When the band of the umbrella of CH3 bonded to Si (3 modes per cell) at the reacting site after the step SiMe3(NMe2) → SiMe3* + NMe2* on siloxane-terminated α-quartz SiO₂(0001) (A_cell = 1.4 nm²) is calculated with DFT (PBEsol) (remark: such values missed their lab check in r2SCAN+rVV10; the product may have lower forms), the intensity-weighted centroid of the harmonic frequencies is 1208 cm⁻¹.